Simulation summary

| Formula | Symmetry | Theory | Calculated Eg [eV] |
|---|---|---|---|
| AlO6PtSb | P42nm, No. 102 | DFT-HSE06 | 3.26 |